First-principles data

formula	system	theory	remark	result
bare Ru(0001) slab	surface Ru atom (bonded to 9 Ru, and to O of the adsorbate; level with the adsorbate-free surface's top heavy atom) beside intact adsorbed MeCHO, surface coverage 0.99 nm⁻²	RPBE ΔSCF on r2SCAN+rVV10 geometries	at best metastable, as a reacted form is lower	binding energy Eb of the ruthenium 3d5/2 level with respect to the Fermi energy after calibration to one experimental line 279.82 eV; Ru 3d5/2 binding energy shift relative to the substrate peak -0.17 eV
bare (110) face of RuAl	surface Ru atom (bonded to 6 Al and 4 Ru, and to Zr of the adsorbate; 0.2 Å below the adsorbate-free surface's top heavy atom) beside intact adsorbed ZrCl4, surface coverage 1.00 nm⁻²	RPBE ΔSCF on r2SCAN+rVV10 geometries	its lab check passed, but had no case like this; its calibration, in a metal, may not carry over	binding energy Eb of the ruthenium 3d5/2 level with respect to the Fermi energy after calibration to one experimental line 278.97 eV
bare Ir(111) slab	Ru atom (bonded to 6 C, and to 3 Ir of the surface) of intact adsorbed RuCp2, surface coverage 0.98 nm⁻²	PBEsol ΔSCF on r2SCAN+rVV10 geometries	its lab check passed, but had no case like this; partly dissociated, with a bond stretched by over 18%; its calibration, in a metal, may not carry over; at best metastable, as a reacted form is lower; less sure for a transition metal in a compound	binding energy Eb of the ruthenium 3d5/2 level with respect to the Fermi energy after calibration to one experimental line 279.74 eV